DFT results

Ti₅Si₂C₃ MAX phase(011̄2), Si-terminated, with Ti, Ti, C and TiC beneath by r²SCAN → outer atoms move out from slab middle (Si) -0.29 Å
Cr3Si-type triniobium aluminide(110), terminated by a half-occupied layer of Nb, with Nb and Al beneath by r²SCAN → outer atoms move out from slab middle (Nb) -0.37 Å
cubic Fe-Be compound FeBe₅(100) (space group No. 216), terminated by a half-occupied layer of Be, with 2 Be beneath by r²SCAN → outer atoms move out from slab middle (Be) -0.47 Å
monoclinic Sc₆As₅Te(101̄) (space group No. 12), Sc-terminated, with Sc₄As₅Te beneath by r²SCAN → outer atoms move out from slab middle (Sc) -0.17 Å
clinoenstatite (MgSiO3) (space group P21/c), (010) surface, ending in half a plane of O over MgO by r²SCAN → outer atoms move out from slab middle (O) 0.05 Å
Cs2ZnCl4 (space group Pnma), (100) surface, ending in Cl over Cs by r2SCAN+rVV10 → outer atoms move out from slab middle (Cl) -0.09 Å
cubic Ir-Sn compound IrSn₂(100) (space group No. 225), terminated by a half-occupied layer of Ir, with 2 Sn beneath by r²SCAN → outer atoms move out from slab middle (Ir) -0.40 Å
monoclinic europium aluminum phosphide (Eu₃Al₂P₄) (space group No. 15), (110)-oriented surface, Eu-terminated, with P beneath by r²SCAN → outer atoms move out from slab middle (Eu) -0.15 Å